Crystal, Space group, Method, Remark, E_form [eV per atom], lab value
orthorhombic intermetallic W₃Zn₂CdMg₆, "Fmmm, No. 69", PET-OMAD-S (machine-learned potential), -, 0.55, -
orthorhombic intermetallic TiMoAgAl, "Pmmm, No. 47", rSCAN, doubtful: it includes the strain energy of another functional's geometry, -0.15, -
ZrSnO4, I-4m2, r2SCAN meta-GGA, -, -2.77, -
hexagonal SnHgSeTe, "P-6m2, No. 187", optB88-vdW, -, -0.08, -
RuPt, P-3m1, r²SCAN+rVV10, -, 0.01, -
tetragonal V₃Ge (vanadium germanide), "P4/mmm, No. 123", DFT-LDA, doubtful: it includes the strain energy of another functional's geometry, -0.26, "V3Ge (cubic, Pm-3n): formation enthalpy -141.2 kJ/mol (298 K)"
trigonal CaCu₂Te₂ (calcium copper telluride), "P-3m1, No. 164", DFT-LDA, -, -0.63, -
orthorhombic Y₂ScInN₄ (yttrium scandium indium nitride), "Pmmm, No. 47", r2SCAN meta-GGA, -, -1.45, -